Relaxed structures from a DFT study of interstitial Mg at the threading screw (c-type) dislocation in AlN (P63mc)

They can include metastable forms and reference structures, such as a clean host or a free molecule. Learned potentials proposed many of the starting structures, and made any amorphous part.

The defect in the dipole's cell (Al336MgN336), relaxed in r2SCAN:
673
Lattice="17.0646 -18.8737 2.4891 20.2065 18.8737 -2.4891 0 0 9.9566" pbc="T T T"
N 26.641 11.687 -1.423
N 15.843 14.331 -1.363
N 17.377 11.672 -1.345
N 20.455 11.698 -1.218
N 23.547 11.704 -1.244
N 18.906 14.412 -1.137
N 22.004 14.41 -1.075
Al 14.228 9.884 -1.017
Al 26.665 9.886 -0.874
Al 15.795 7.221 -0.813
Al 17.348 9.884 -0.767
Al 15.797 12.542 -0.845
N 20.448 17.116 -0.847
Al 25.093 7.214 -0.73
Al 20.445 9.895 -0.655
Al 23.55 9.901 -0.689
Al 25.116 12.583 -0.685
Al 18.89 7.193 -0.634
Al 21.993 7.2 -0.603
Al 18.895 12.591 -0.645
Al 22.002 12.592 -0.589
Al 17.333 15.287 -0.573
Al 17.336 4.505 -0.535
Al 23.546 4.508 -0.473
Al 20.436 4.504 -0.433
Al 20.45 15.285 -0.428
Mg 28.095 1.969 -0.256
Al 18.883 1.811 -0.196
Al 21.973 1.812 -0.164
Al 25.071 1.797 -0.224
N 4.922 4.513 -0.122
Al 17.309 -0.879 0.122
Al 20.424 -0.881 0.127
Al 1.82 0.887 0.051
Al 4.906 0.885 0.069
Al 32.881 0.911 0.095
Al 36.001 0.879 0.071
N 32.83 4.493 0.15
N 7.983 4.619 0.093
Al 14.117 -0.922 0.213
Al 23.523 -0.879 0.195
Al 7.943 0.927 0.241
N 9.334 2.079 0.171
N 28.029 -2.033 0.309
Al 26.584 -0.888 0.403
N 9.597 7.209 0.411
Al 15.769 -3.578 0.509
Al 6.458 3.598 0.47
N 11.068 -4.501 0.599
Al 25.074 -3.589 0.603
N 11.157 4.506 0.594
N 11.152 9.89 0.562
N 29.771 -4.512 0.7
Al 11.059 1.496 0.676
N 29.688 4.421 0.668
Al 12.666 -3.53 0.829
Al 31.327 3.484 0.812
Al 7.979 6.35 0.811
N 12.706 7.203 0.77
Al 26.604 -6.334 0.935
Al 29.685 -1.394 0.928
Al 9.447 3.773 0.882
N 28.185 7.179 0.881
N 14.256 9.893 0.884
N 7.977 -4.485 1.047
Al 28.089 -3.726 1.036
N 31.464 -1.946 1.031
N 12.866 1.962 1.047
N 26.632 9.875 1.025
N 15.81 12.589 1.049
N 14.274 4.553 1.111
N 15.81 7.208 1.087
N 17.358 9.896 1.131
Al 11.131 -6.285 1.176
N 9.562 -1.738 1.212
N 26.589 4.506 1.171
Al 11.115 6.304 1.176
N 25.061 7.203 1.165
N 20.443 9.901 1.246
N 23.532 9.905 1.21
N 25.09 12.598 1.217
Al 9.571 -8.988 1.312
Al 29.736 -6.309 1.287
N 4.9 -4.472 1.331
Al 29.777 6.245 1.252
N 18.891 7.184 1.266
N 21.98 7.192 1.298
Al 12.67 8.995 1.329
N 18.902 12.612 1.255
N 21.994 12.609 1.31
N 17.354 15.325 1.321
N 17.334 4.473 1.364
N 23.514 4.487 1.429
Al 8.015 -6.299 1.544
Al 9.565 -3.618 1.503
N 6.431 -1.773 1.513
N 34.395 -1.73 1.54
N 20.424 4.478 1.467
Al 28.222 8.974 1.463
Al 14.226 11.682 1.472
N 20.452 15.311 1.47
Al 31.322 -3.683 1.591
N 3.351 -1.765 1.641
N 15.756 1.747 1.601
Al 12.698 3.68 1.569
Al 14.231 6.342 1.587
Al 15.785 9.003 1.625
N 18.859 1.77 1.704
N 21.942 1.774 1.738
N 24.968 1.773 1.678
Al 26.638 6.319 1.657
Al 25.095 8.995 1.724
Al 17.342 11.685 1.734
Al 26.652 11.652 1.659
Al 15.784 14.375 1.697
N 27.919 1.812 1.764
Al 28.128 3.666 1.763
Al 17.327 6.296 1.828
Al 18.889 8.99 1.803
Al 21.992 8.997 1.84
Al 23.55 11.691 1.834
Al 6.468 -3.608 1.902
N 1.808 0.93 1.95
Al 15.763 3.605 1.933
Al 20.433 6.297 1.934
Al 23.537 6.304 1.889
Al 20.443 11.693 1.858
Al 18.885 14.392 1.938
N 17.299 -0.931 2.017
N 20.423 -0.923 2.029
N 4.907 0.932 1.973
N 35.961 0.941 1.963
N 32.741 1.031 2.025
Al 25.07 3.61 2.023
Al 22 14.385 2.002
Al 3.357 -3.596 2.053
N 14.092 -0.978 2.134
N 23.536 -0.927 2.104
Al 32.793 -0.889 2.141
N 7.946 0.94 2.105
Al 18.87 3.602 2.105
Al 21.973 3.606 2.135
Al 7.888 -0.888 2.211
Al 10.68 -0.729 2.195
Al 14.125 0.946 2.204
Al 20.443 17.075 2.23
N 18.881 -14.367 2.301
N 18.872 -3.609 2.288
N 21.987 -3.609 2.328
Al 1.799 -0.904 2.337
Al 4.896 -0.909 2.314
N 26.629 -0.942 2.295
Al 35.953 -0.899 2.312
Al 29.218 0.622 2.256
N 15.761 -14.361 2.37
N 15.752 -3.618 2.404
Al 17.302 0.91 2.364
Al 20.403 0.912 2.417
Al 23.472 0.917 2.447
Al 26.42 0.894 2.431
N 10.968 0.988 2.431
N 6.476 3.623 2.376
N 17.323 -11.679 2.493
N 20.433 -11.672 2.477
N 18.878 -8.983 2.522
N 17.321 -6.296 2.503
N 20.432 -6.289 2.464
N 25.099 -3.616 2.508
N 23.527 -11.64 2.608
N 15.769 -8.998 2.625
N 21.984 -8.971 2.567
N 23.546 -6.295 2.577
Al 3.361 1.787 2.646
N 14.204 -11.675 2.664
N 14.209 -6.339 2.693
N 12.639 -3.683 2.734
Al 15.739 -1.768 2.747
Al 18.867 -1.78 2.699
Al 21.978 -1.781 2.741
Al 34.402 1.794 2.686
N 9.552 3.695 2.74
N 31.295 3.677 2.739
N 8.024 6.328 2.711
Al 17.331 -15.287 2.829
Al 20.43 -15.291 2.831
N 25.101 -8.988 2.757
N 26.649 -6.316 2.836
N 29.712 -1.102 2.786
Al 6.439 1.787 2.76
N 12.641 -8.994 2.875
Al 20.428 -4.474 2.948
N 28.179 -3.667 2.93
Al 25.084 -1.783 2.897
Al 14.234 -15.285 2.969
Al 18.883 -12.59 3.014
N 11.073 -11.691 2.976
Al 17.328 -4.477 2.985
Al 9.492 1.848 3.038
Al 4.913 4.489 2.954
Al 15.782 -12.588 3.103
Al 21.974 -12.583 3.074
Al 17.338 -9.893 3.136
Al 20.43 -9.882 3.111
Al 18.883 -7.18 3.083
Al 21.976 -7.172 3.125
N 11.084 -6.304 3.076
Al 23.528 -4.478 3.058
N 11.155 6.278 3.076
Al 23.515 -9.866 3.237
N 9.533 -8.993 3.21
Al 15.792 -7.202 3.196
N 29.775 -6.293 3.186
Al 14.243 -4.539 3.183
Al 7.978 4.523 3.225
Al 32.901 4.542 3.183
N 29.741 6.318 3.153
N 12.705 8.972 3.229
Al 12.673 -12.589 3.34
Al 14.232 -9.889 3.31
Al 25.069 -7.194 3.314
Al 12.729 -1.96 3.324
Al 28.17 -1.851 3.333
Al 31.348 1.965 3.344
N 7.956 -6.331 3.445
Al 26.593 -4.519 3.359
N 9.425 -3.726 3.373
N 28.189 8.993 3.363
N 14.264 11.668 3.371
Al 26.63 -9.877 3.492
Al 12.679 -7.203 3.473
N 31.323 -3.571 3.479
N 12.666 3.52 3.466
N 14.245 6.271 3.481
Al 9.563 7.193 3.482
N 15.807 8.974 3.523
Al 11.121 -9.903 3.609
Al 28.182 -7.191 3.613
N 28.079 3.817 3.595
N 26.588 6.357 3.555
N 25.071 9.009 3.623
Al 11.119 9.885 3.642
N 17.373 11.671 3.629
N 26.633 11.674 3.559
N 15.854 14.354 3.582
Al 11.101 -4.514 3.663
Al 11.071 4.496 3.692
N 17.343 6.268 3.726
N 18.904 8.974 3.702
N 21.991 8.99 3.741
N 23.545 11.707 3.734
Al 9.566 -7.212 3.83
Al 29.725 -4.512 3.784
N 6.429 -3.575 3.812
N 10.966 -1.378 3.797
N 29.649 1.346 3.844
N 15.78 3.561 3.824
Al 29.758 4.557 3.763
N 20.437 6.275 3.833
N 23.523 6.286 3.791
N 20.455 11.694 3.759
N 18.915 14.398 3.84
N 25.061 3.584 3.929
Al 12.659 7.189 3.86
N 22.01 14.409 3.904
N 3.34 -3.569 3.952
N 32.811 -0.81 4.045
N 18.878 3.573 4.002
N 21.971 3.576 4.035
Al 28.21 7.206 3.951
Al 14.225 9.878 3.964
Al 31.15 -1.77 4.145
N 7.908 -0.869 4.059
N 14.118 0.864 4.119
Al 26.658 9.881 4.107
Al 15.797 12.557 4.117
N 20.47 17.108 4.131
Al 7.967 -4.595 4.162
Al 9.289 -2.057 4.198
N 1.797 -0.874 4.236
N 4.885 -0.874 4.214
N 35.957 -0.865 4.206
Al 27.949 2.045 4.232
Al 14.191 4.486 4.164
Al 15.772 7.189 4.164
Al 17.339 9.877 4.207
N 17.301 0.876 4.256
N 20.415 0.881 4.315
N 23.503 0.883 4.348
N 26.518 0.856 4.283
Al 12.449 1.764 4.277
Al 26.577 4.627 4.296
Al 18.879 7.188 4.342
Al 25.075 7.236 4.251
Al 20.441 9.891 4.323
Al 23.543 9.907 4.29
Al 18.896 12.582 4.332
Al 25.115 12.586 4.293
Al 4.9 -4.5 4.409
Al 17.306 4.494 4.44
Al 21.984 7.2 4.377
Al 22.002 12.592 4.389
Al 17.348 15.265 4.406
N 3.397 1.815 4.545
Al 20.423 4.501 4.544
Al 23.527 4.509 4.505
Al 20.457 15.28 4.548
Al 6.434 -1.808 4.648
N 15.806 -1.823 4.642
N 18.897 -1.808 4.598
N 22.016 -1.806 4.643
Al 34.357 -1.788 4.591
Al 15.699 1.802 4.62
N 34.494 1.859 4.571
N 20.433 -15.257 4.731
N 17.323 -15.25 4.728
Al 3.348 -1.805 4.725
N 6.529 1.811 4.662
N 20.448 -4.492 4.849
N 25.173 -1.806 4.804
Al 18.851 1.809 4.775
Al 21.96 1.815 4.823
Al 25.051 1.824 4.808
N 14.21 -15.23 4.86
N 18.884 -12.57 4.913
N 17.336 -4.502 4.884
N 9.711 1.856 4.896
N 4.948 4.504 4.856
N 15.771 -12.562 5.002
N 21.991 -12.566 4.975
N 17.336 -9.887 5.035
N 20.441 -9.876 5.011
N 18.89 -7.188 4.984
N 22 -7.18 5.026
N 23.572 -4.492 4.961
Al 1.838 0.89 5.026
Al 36.025 0.899 5.024
Al 17.325 -17.081 5.126
N 23.545 -9.87 5.135
N 15.793 -7.221 5.094
N 14.27 -4.611 5.079
Al 17.348 -0.881 5.09
Al 20.446 -0.881 5.106
Al 4.945 0.882 5.058
N 8.063 4.516 5.115
N 32.94 4.661 5.076
N 12.657 -12.527 5.226
N 14.216 -9.869 5.207
N 25.11 -7.195 5.212
N 12.912 -2.074 5.158
Al 14.304 -0.926 5.239
Al 23.565 -0.876 5.176
Al 8.137 0.921 5.169
Al 33.017 0.94 5.159
N 31.622 2.138 5.194
N 26.683 -4.505 5.25
N 28.416 -1.769 5.277
Al 18.883 -14.388 5.38
N 26.664 -9.887 5.39
N 12.652 -7.201 5.374
Al 18.892 -3.574 5.368
Al 21.996 -3.573 5.407
Al 26.718 -0.848 5.378
N 9.61 7.195 5.379
Al 15.784 -14.383 5.455
N 11.094 -9.879 5.508
N 28.226 -7.204 5.511
Al 20.438 -6.271 5.543
Al 15.794 -3.593 5.47
Al 6.483 3.58 5.465
N 11.153 9.878 5.541
Al 17.341 -11.689 5.572
Al 20.432 -11.682 5.555
Al 18.888 -8.98 5.599
Al 21.98 -8.97 5.648
Al 17.344 -6.282 5.577
N 11.089 -4.501 5.564
Al 25.1 -3.568 5.602
N 11.179 4.5 5.585
N 29.75 4.557 5.639
Al 14.241 -11.668 5.734
Al 23.516 -11.667 5.696
Al 15.801 -8.997 5.704
N 9.537 -7.198 5.731
Al 23.539 -6.272 5.657
N 29.801 -4.524 5.674
Al 11.181 -1.502 5.653
Al 29.886 1.528 5.663
Al 25.081 -8.984 5.835
Al 14.27 -6.346 5.785
Al 9.582 3.525 5.804
Al 31.458 3.863 5.85
Al 8.019 6.293 5.782
N 12.702 7.188 5.756
Al 26.637 -6.293 5.91
Al 12.799 -3.772 5.864
N 28.179 7.216 5.855
N 14.257 9.874 5.862
Al 12.681 -8.99 5.952
Al 28.207 -3.578 5.968
N 9.373 -1.961 6.011
N 14.262 4.483 6.046
N 26.638 9.907 6.007
N 15.841 12.532 6.017
Al 11.128 -11.67 6.053
Al 11.129 -6.301 6.139
N 7.966 -4.55 6.066
N 31.379 -1.827 6.087
N 28.108 1.938 6.116
N 15.805 7.185 6.06
N 17.365 9.871 6.106
N 12.679 1.733 6.214
N 26.573 4.568 6.174
Al 11.112 6.282 6.166
N 18.895 7.177 6.243
N 25.064 7.224 6.15
N 20.447 9.896 6.224
N 23.534 9.914 6.189
N 18.912 12.599 6.235
N 25.101 12.612 6.193
Al 9.573 -8.991 6.287
Al 29.738 -6.304 6.277
N 4.901 -4.467 6.309
N 17.337 4.475 6.343
Al 29.778 6.327 6.252
N 21.984 7.191 6.277
Al 12.671 8.982 6.308
N 22.001 12.61 6.289
N 17.372 15.297 6.316
N 20.435 4.475 6.445
N 23.527 4.48 6.406
Al 28.222 9.003 6.443
Al 14.236 11.662 6.442
N 20.465 15.307 6.448
Al 8.01 -6.34 6.546
Al 9.543 -3.681 6.532
Al 31.329 -3.656 6.502
N 34.441 -1.779 6.492
N 6.48 -1.745 6.545
N 15.81 1.775 6.523
Al 12.677 3.615 6.5
Al 14.225 6.297 6.54
N 3.371 -1.764 6.626
Al 28.165 3.686 6.597
Al 15.785 8.984 6.598
Al 26.673 11.691 6.638
Al 29.88 -1.013 6.687
N 18.887 1.772 6.675
N 21.99 1.774 6.72
N 25.113 1.768 6.701
Al 26.643 6.353 6.66
Al 25.1 9.015 6.706
Al 17.361 11.652 6.712
Al 15.84 14.279 6.692
Al 17.33 6.294 6.806
Al 18.896 8.98 6.781
Al 21.998 8.997 6.819
Al 20.453 11.688 6.838
Al 23.56 11.7 6.812
Al 6.475 -3.603 6.882
N 1.852 0.928 6.926
N 36.059 0.936 6.925
Al 15.771 3.609 6.91
Al 20.439 6.294 6.912
Al 23.545 6.304 6.865
Al 18.907 14.378 6.919
N 17.36 -17.047 7.021
Al 3.363 -3.595 7.034
N 17.345 -0.929 6.996
N 20.452 -0.921 7.006
N 4.958 0.933 6.952
N 33.119 0.91 7
Al 25.1 3.624 7.017
Al 22.015 14.386 6.981
N 14.298 -0.943 7.105
N 23.577 -0.925 7.072
Al 32.911 -0.913 7.12
N 8.16 0.978 7.089
Al 18.88 3.603 7.079
Al 21.988 3.606 7.118
Al 8.112 -0.945 7.158
Al 11.577 0.705 7.193
Al 14.361 0.884 7.217
Al 20.465 17.073 7.207
N 18.897 -14.366 7.28
N 18.889 -3.607 7.268
N 22.002 -3.605 7.306
Al 1.82 -0.905 7.315
Al 4.934 -0.907 7.297
N 26.762 -0.949 7.275
Al 35.982 -0.904 7.273
N 30.24 0.748 7.253
Al 17.346 0.913 7.338
N 15.789 -14.348 7.354
N 20.441 -6.29 7.442
N 15.776 -3.619 7.376
N 11.265 -1.011 7.422
Al 20.438 0.914 7.393
Al 23.552 0.919 7.418
Al 26.737 0.978 7.389
N 6.499 3.62 7.361
N 17.338 -11.672 7.472
N 20.446 -11.676 7.456
N 18.887 -8.982 7.5
N 21.995 -8.98 7.547
N 17.332 -6.295 7.478
N 25.118 -3.604 7.495
N 23.552 -11.673 7.592
N 14.238 -11.623 7.634
N 15.784 -8.981 7.603
N 23.553 -6.293 7.556
Al 3.397 1.786 7.621
N 25.105 -8.999 7.732
N 14.227 -6.322 7.686
N 12.695 -3.698 7.723
Al 18.896 -1.778 7.681
Al 22.004 -1.774 7.717
Al 6.515 1.769 7.696
Al 34.563 1.792 7.703
Al 31.645 1.896 7.684
N 9.611 3.68 7.709
N 31.357 3.734 7.694
N 8.038 6.338 7.673
Al 17.347 -15.284 7.81
Al 20.447 -15.292 7.809
N 26.654 -6.336 7.802
Al 15.812 -1.784 7.768
Al 14.247 -15.255 7.932
N 12.65 -8.973 7.853
Al 20.44 -4.474 7.927
N 28.213 -3.703 7.853
Al 25.127 -1.751 7.86
Al 4.926 4.482 7.936
Al 18.892 -12.589 7.992
N 11.092 -11.647 7.961
N 11.089 -6.276 8.041
Al 17.343 -4.48 7.96
Al 23.539 -4.473 8.038
Al 12.755 -1.855 8.032
Al 15.795 -12.572 8.075
Al 21.987 -12.593 8.056
Al 17.345 -9.887 8.116
Al 20.437 -9.885 8.09
Al 18.891 -7.18 8.062
Al 21.983 -7.176 8.103
N 11.16 6.3 8.067
Al 23.526 -9.887 8.213
N 9.536 -8.965 8.189
Al 15.805 -7.192 8.182
N 29.775 -6.319 8.176
Al 14.273 -4.521 8.211
Al 8.007 4.537 8.154
Al 32.927 4.536 8.215
N 29.741 6.295 8.151
N 12.708 8.984 8.207
Al 12.724 -12.497 8.329
Al 14.248 -9.857 8.29
Al 25.072 -7.204 8.287
Al 26.611 -4.542 8.301
Al 9.524 1.958 8.295
N 28.191 8.987 8.343
N 14.265 11.671 8.343
Al 12.684 -7.185 8.446
N 7.995 -6.269 8.441
N 31.422 -3.757 8.391
N 9.576 -3.524 8.429
Al 28.116 -1.969 8.429
N 12.819 3.722 8.369
N 14.285 6.327 8.441
Al 26.631 -9.892 8.467
N 28.146 3.645 8.458
Al 9.565 7.197 8.466
N 15.817 8.993 8.499
Al 11.127 -9.869 8.592
Al 28.18 -7.205 8.594
N 29.881 -1.387 8.551
N 26.617 6.319 8.552
N 25.082 9.001 8.603
Al 11.118 9.882 8.62
Al 11.172 -4.497 8.662
Al 29.752 -4.532 8.747
Al 11.144 4.513 8.652
Al 29.77 4.486 8.703
N 17.355 6.278 8.708
N 18.909 8.977 8.682
N 21.995 8.99 8.719
Al 9.582 -7.185 8.822
N 6.46 -3.559 8.773
N 11.283 1.365 8.785
N 15.811 3.575 8.82
N 20.445 6.277 8.812
N 23.531 6.283 8.764
Al 12.676 7.205 8.826
N 3.359 -3.567 8.933
N 25.075 3.578 8.91
Al 28.223 7.196 8.939
N 32.904 -0.886 8.996
N 18.896 3.575 8.978
N 21.984 3.578 9.016
Al 8.047 -4.484 9.121
N 8.122 -0.863 9.072
Al 30.17 0.412 9.099
N 14.338 0.865 9.063
Al 31.503 -2.082 9.155
Al 9.79 -1.763 9.226
N 1.819 -0.875 9.215
N 4.939 -0.873 9.191
N 35.985 -0.871 9.176
N 17.355 0.877 9.236
Al 12.956 2.054 9.193
Al 26.666 4.536 9.222
Al 14.273 4.594 9.164
N 26.568 0.802 9.286
N 20.429 0.879 9.289
N 23.504 0.871 9.306
Al 4.93 -4.487 9.385
N 3.367 1.817 9.519
Al 6.539 -1.8 9.566
N 18.867 -1.807 9.581
N 21.984 -1.81 9.618
Al 34.42 -1.803 9.592
N 6.448 1.827 9.591
N 31.352 1.796 9.586
N 34.448 1.821 9.602
N 17.342 -15.25 9.712
N 20.45 -15.257 9.708
Al 3.382 -1.802 9.696
N 15.729 -1.808 9.669
Al 15.806 1.809 9.662
N 14.232 -15.241 9.84
N 20.431 -4.493 9.827
N 25.084 -1.829 9.758
N 18.887 -12.567 9.892
N 17.31 -4.494 9.863
N 23.544 -4.505 9.938
N 12.548 -1.857 9.89
N 15.775 -12.555 9.976
N 21.995 -12.571 9.955
N 17.328 -9.877 10.015
N 20.437 -9.877 9.99
N 18.878 -7.184 9.963
N 21.988 -7.185 10.002
Al 17.378 -17.083 10.107
N 23.539 -9.877 10.11
N 15.768 -7.191 10.079
N 14.191 -4.514 10.101
N 12.676 -12.53 10.231
N 14.214 -9.863 10.19
N 25.088 -7.221 10.186
N 26.619 -4.591 10.201
N 12.637 -7.192 10.345
Al 18.875 -3.574 10.345
Al 15.798 -14.375 10.425
Al 18.896 -14.385 10.358
N 26.661 -9.888 10.369
Al 21.979 -3.576 10.383
Al 17.342 -11.682 10.55
Al 20.435 -11.683 10.533
N 11.092 -9.881 10.49
N 28.215 -7.209 10.496
Al 20.429 -6.271 10.52
Al 18.884 -8.977 10.578
Al 21.976 -8.973 10.623
Al 17.332 -6.273 10.56
Al 23.526 -6.281 10.632
Al 14.251 -11.661 10.725
Al 23.521 -11.671 10.665
Al 15.791 -8.979 10.685
N 9.54 -7.191 10.719
Al 25.071 -8.997 10.813
Al 14.229 -6.293 10.758
Al 12.678 -8.982 10.931
Al 11.128 -11.678 11.036
N 17.333 -17.056 12.008
